Calculated properties

According to r²SCAN-L, Ti4IrRh (space group No. 123) has a calculated band gap of 0.00 eV.
According to rev-vdW-DF2, ordered Cd0.75Zn0.25S0.125Se0.875 (space group No. 156) ((0001) biaxial strain, ε = +4.5%) has an E_strain of 26.38 meV atom⁻¹ and a mean biaxial stress (tension positive) of 3.225 GPa.
According to HSE06, ZrAgZn2 (space group F-43m) has a V/N of 17.1 Å3/atom.
According to LDA, Zn5Ag (space group P4/mmm) has a softest optical mode frequency at q = 0 (negative if unstable) of 68.37 cm⁻¹.